DFT results

## TiGdNaO4 in P4/nmm, No. 129
DFT (r2SCAN) results
occupation n_2p per O atom: 4.9
oxygen 2p band centre (filled states only, valence band top at zero): -2.02 eV

## UY3Rb4Se8 in R-3m, No. 166
r2SCAN+rVV10 results
occupation n_4p per Rb atom: 6.0
rubidium 4p band centre (filled states only, valence band top at zero): -12.45 eV
occupation n_4d per Y atom: 1.7
occupation n_6d per U atom: 2.0
occupation n_5f per U atom: 3.1
uranium 5f band centre (filled states only, valence band top at zero): -0.47 eV

## Pb2TlPt2PdCe3 in Amm2, No. 38
DFT (r2SCAN) results
occupation n_5d per Ce atom: 2.1
mean energy of the filled cerium 5d states measured from the Fermi level: -2.59 eV
occupation n_4f per Ce atom: 1.2
mean energy of the filled cerium 4f states measured from the Fermi level: -0.31 eV
occupation n_4d per Pd atom: 9.2
mean energy of the filled palladium 4d states measured from the Fermi level: -3.29 eV

## Zn3RhBa in Imma, No. 74
DFT (r2SCAN) results
occupation n_5p per Ba atom: 6.0
mean energy of the filled barium 5p states measured from the Fermi level: -14.13 eV
occupation n_4d per Rh atom: 8.9
mean energy of the filled rhodium 4d states measured from the Fermi level: -2.41 eV
occupation n_3d per Zn atom: 10
mean energy of the filled zinc 3d states measured from the Fermi level: -7.20 eV